Simulation summary

formula, case, functional, remark, bond length d(Ge-Si) [angstrom], smallest bond length d(Ge–Ge) [angstrom], maximum Ge–Ge bond length [angstrom], length of the Ge-C bond to the adsorbed species [angstrom]
bare Si₀.₅Ge₀.₅(100) in the p(2×2) buckled-dimer reconstruction, "surface Ge atom (bonded to Si and 2 Ge, and to C of the adsorbate; 0.5 Å below the adsorbate-free surface's top heavy atom) beside intact adsorbed C2H4, at a coverage of 0.82/nm²", r2SCAN+rVV10, one random arrangement of the alloy, 2.41, 2.44, 2.45, 2.02